formula; system; method; remark; core-level In 3d binding-energy shift (relative to its element's mean in the defect-free film) [eV]
melt-quenched amorphous InGaZnO4 (quench rate 270 K/ps); "In atom (with a share of the trapped electrons; neighbours O at 2.19, 2.21, 2.22, 2.34 and 2.52 Å; nearest metal In at 2.66 Å; 4.64 Å from the defect) at an O vacancy holding one H (charge -1; as H on metal; the missing O was bonded to 1 In, 1 Ga and 1 Zn; nearest metals Zn at 1.5 Å, Ga at 2.0 Å, In at 2.8 Å, In at 3.2 Å and Ga at 3.3 Å)"; HSE06 ΔSCF on r²SCAN geometries; "not checked against measurements; a learned potential made the glass; it may ionize in a larger cell; metals trap two of the electrons, and in HSE06 such forms are almost never as stable as charge +1; without the cell's charged background, about 0.2 eV higher per unit of positive charge"; -0.51